Computed values

| Compound | Space group | System | Functional | Result |
|---|---|---|---|---|
| Si₆C₅Ge | Pmm2 | - | r²SCAN | V/N 12 Å³/atom |
| Hf₂TaNbC₄ | C2/m | +1.5% biaxial strain in the (001) plane | MACE-MPA-0 (machine-learned potential) | strain energy E_s 11.23 meV per atom; mean in-plane normal stress in the tension-positive convention 9.876 GPa |